First-principles data

When silicon carbide (P63mc, No. 186) (6H, (0001)[1-100] shear, all other stress components relaxed) is calculated with r²SCAN, the d(Si–C) of the most stretched bond at shear strain γ = 0% is 1.884 Å, the d(Si–C) of the most stretched bond at shear strain γ = 1.4% is 1.889 Å, the d(Si–C) of the most stretched bond at shear strain γ = 3.5% is 1.897 Å, the d(Si–C) of the most stretched bond at shear strain γ = 7% is 1.912 Å, the d(Si–C) of the most stretched bond at shear strain γ = 10.5% is 1.927 Å and the d(Si–C) of the most stretched bond at shear strain γ = 14% is 1.945 Å.